First-principles data

r²SCAN run on Nb3Ni2 (I4/mmm) finished: formation energy = -0.09 eV per atom
r²SCAN+rVV10 run on In3SnBi4 (C2/m) finished: formation energy = 0.09 eV per atom
r²SCAN+U run on BaLa2Mn3O9 (P-3c1) finished: formation energy = -2.86 eV per atom
r²SCAN run on ScZr2Al (I-4m2) finished: formation energy = -0.25 eV per atom